First-principles data

compound, space group, method, result
BiAcO2Te, Cmcm, r2SCAN+rVV10, average volume per atom 22.3 Å3/atom
W3Ta4As2, I4/mmm, r2SCAN, E_form -0.27 eV/atom
Mn2As2O7, C2, HSE06, calculated band gap 3.28 eV
GeAs2, Pnnm, r2SCAN, net magnetization 0.00 Bohr magnetons per atom